Mg2Pb4S3Se3 (Cm) by r²SCAN → calculated E_g (direct) 0.937 eV
NaH3N3C3O3Cl (R3m, No. 160), (0001) plane strained biaxially by -0.75% by HISS → calculated E_g (direct) 7.206 eV
BaPbSO6 (P312) by HISS+SOC → calculated E_g (direct) 4.250 eV
Li3NaB2F10 (C2/m, No. 12), (001) plane strained biaxially by +1% by GW (G0W0 from HSE06) → calculated E_g (direct) 12.59 eV
TiSiC2 (P-4m2, No. 115), 1.5 GPa by HSE06 → calculated E_g (direct) 1.542 eV
BaZrP2O8 (P-3m1) by r²SCAN (remark: doubtful: two programs disagree under PBEsol) → calculated E_g (direct) 4.600 eV
GaSnCsF6 (P1, No. 1), -2.4% uniaxial deformation along [001] by HSE06 (remark: doubtful: this method may have relaxed the cell to another structure than the given one) → calculated E_g (direct) 6.075 eV
TeSe2 (R-3m, No. 166), ε = +1.5% along [1-100], all other strain components zero by HSE06+D3 → calculated E_g (direct) 0.613 eV, strain-induced change in total energy 1.621 meV per atom, uniaxial stress (+ tensile, − compressive) 1.194 GPa